the gas-phase dissociative ionization e⁻ + In(hfac) → In⁺ + hfac + 2 e⁻, hfac: hexafluoroacetylacetonato by ωB97M-V//ωB97X-D3(BJ) (remark: not checked against measurements) -> 0 K thermochemical limit for the reaction 10.00 eV
splitting of an adsorbed OC(O)C(O)O molecule into 2 CO2 adspecies on Cu(111) by optB88-vdW//rev-vdW-DF2 (remark: the same calculation in rev-vdW-DF2 missed its lab check) -> transition-state energy relative to the adsorbed reactant 0.71 eV
Cl-covered Ag(100) at a coverage of 9.0 Cl atoms/nm², starting from the clean surface, removal of one surface atom as AgCl(g), lateral cell area of 1.33 nm² by r²SCAN+rVV10 (remark: not checked against measurements; a rebuilt layer, which a real surface needn't reach; an upper bound) -> energy required for removal at the least strongly held site found, any ligands being taken from the surface 2.60 eV
Si3Ge (P-4m2) doped with gallium to 3.8×10²⁰ cm⁻³ (1.04% of the silicon sites), ordered alloy, periodic array of neutral dopants, site beside 2 Si and 2 Ge, at the undoped r2SCAN lattice, site symmetry mm2, no spin-orbit coupling by DFT (r2SCAN) (remark: the same calculation in HSE06 missed its lab check; another form is close in energy, and other methods may prefer it) -> m_opt,c of the pristine host under rigid-band hole doping to the same carrier concentration 0.322 mₑ, Drude optical mass transverse to c for the rigid valence bands of the undoped host with the same number of holes 0.325 mₑ
Si(OSiH3)3–OH + H2O (aqueous Si–O cleavage, SiO2 cluster model), pure water, 3 explicit water molecules added, via the associative pathway by r²SCAN-D4/SMD//B3LYP-D4 (remark: this method missed its lab check; in ωB97M-V/SMD it lies below a neighboring minimum, so is no barrier from that side) -> G_rel of the 1st TS (forming Si–O bond, 25 °C, zero at separated reactants) 54.1 kJ/mol, free energy of the hydrogen-transfer transition state TS2 with respect to the isolated reactants at 25 °C 65.9 kJ/mol, Gibbs free energy of TS3 (H transfer) relative to the separated reactants at 25 °C 63.4 kJ/mol, free energy of the Si–O bond-breaking transition state TS4 relative to the isolated reactants at 25 °C 49.1 kJ/mol
nitrogen substituting for oxygen in amorphous InGaZnO4 generated with a cooling rate of 3 K/ps, In–O bond distances of 2.06, 2.09 and 2.10 Å at this oxygen site before the defect is introduced by DFT (r2SCAN) (remark: a learned potential made the glass; not checked against measurements, and a related check on crystals missed; the RPA puts such levels lower in energy; one site in one model) -> E_CBM - E(+/−) 0.61 eV
Rh [Fm-3m], Br trapped at a vacancy by DFT (r2SCAN) (remark: not checked against measurements; the small cell strains the interstitial, raising its energy) -> log₁₀ cv for 50% Br trapping at 100 °C (cv in vacancies per host atom) -82.5, log₁₀ cv for 50% Br trapping at 400 °C (cv in vacancies per host atom) -46.5, log₁₀ cv for 50% Br trapping at 800 °C (cv in vacancies per host atom) -29.9
gaseous In(MeCp)Me2, name: dimethyl(methylcyclopentadienyl)indium by binary-encounter-Bethe (BEB) theory on Hartree-Fock orbitals with an ωB97M-V threshold (remark: not checked against measurements) -> total electron-impact ionization cross section at 8 eV 0.0696 Å², total electron-impact ionization cross section at 10 eV 1.01 Å², total electron-impact ionization cross section at 12 eV 2.19 Å², total electron-impact ionization cross section at 15 eV 4.30 Å², total electron-impact ionization cross section at 20 eV 9.37 Å², total electron-impact ionization cross section at 30 eV 16.6 Å²
CH3CH2OH* → CH3CH2O* + H* on Ir(111) already carrying 11.6 × 10¹⁴ F adatoms/cm², simulation cell of 1.03 nm² in the surface plane by harmonic transition-state theory on optB88-vdW//rev-vdW-DF2 (remark: the same calculation in rev-vdW-DF2 missed its lab check on clean surfaces' barriers; any barrier to entering the layer is left out) -> log10 of the unblocked reaction probability per gas-surface encounter at 300 °C (no blocking by the layer) 0.0
3C-SiC (F-43m) with Al on 0.926% of the Si sites (4.5×10²⁰ cm⁻³), periodic array of neutral dopants, at the undoped r2SCAN lattice, no spin-orbit coupling by TASK on r²SCAN geometries (remark: not checked against measurements) -> depth of the Fermi level below the VBM 0.059 eV, EC − EF 2.028 eV
a free-standing (001) film of 6 cation layers cut from monoclinic (P21/c) HfO2, 2×1 cell, bare, doped with 2 La for Hf and 1 O vacancy per 53 Å² cell, dopants in the outermost cation layer by r²SCAN+rVV10 (remark: not checked against measurements; includes a lasting rearrangement of the host) -> E_sol (from h-La2O3, releasing m-HfO2) -0.971 eV per La, doping-induced shift of the dopant-side vacuum level relative to the far-side vacuum level -1.82 eV
clean ruthenium (0001) surface, ordered monolayer of the phosphonic acid C12H27O3P (R-PO(OH)2 → RPO3* + H2, R = dodecyl), packing density 3.97 molecules/nm², 1 per supercell by optB88-vdW on rev-vdW-DF2 geometries (remark: not checked against measurements) -> ΔE_rxn per molecule (vs uncoated surface + gas, negative if favourable) -3.34 eV